Computed values

r²SCAN gives Ni5Si2 (Cccm) a heat of formation of -0.43 eV/atom. When Ni5Si2 (P321) is measured, the formation enthalpy is -302 kJ/mol (298 K).
r²SCAN gives Rh3PdSi2 (No. 26) a heat of formation of -0.74 eV/atom.
r²SCAN gives BaMgCu2 (No. 194) a heat of formation of -0.03 eV/atom.
r²SCAN gives Ir2Te3 (R-3c) a heat of formation of -0.26 eV/atom.